Formula  Case  Functional  Remark  Hafnium-177 hyperfine interaction tensor eigenvalue closest to zero [MHz]  Intermediate-magnitude principal value of the ¹⁷⁷Hf hyperfine tensor [MHz]  Largest-magnitude principal value of the ¹⁷⁷Hf hyperfine tensor [MHz]
baddeleyite-type HfO2  lithium interstitial defect neighboring hafnium-site titanium (Li_i–Ti_Hf), charge 0, spin 1/2, about C1 symmetry, nucleus: Hf with 7 O at 2.06 to 2.26 Å, 3.39 Å from the atom with the most spin  HSE06  hardly checked against measurements for such a metal; the isotropic part lacks core polarization  5.24  5.55  6.06